Calculated properties

| formula | space group | system | functional | nearest-neighbour distance dNN of Pt (neighbour: Te), charge 0 [Å] |
|---|---|---|---|---|
| trigonal Te | P3121 | interstitial Pt | DD-RSH-CAM | 2.55 |
| tellurantimony (antimony telluride) | - | Pt interstitial defect | DD-RSH-CAM | 2.55 |